First-principles data

L12 Cu3Ag by optB86b-vdW -> bulk modulus 135 GPa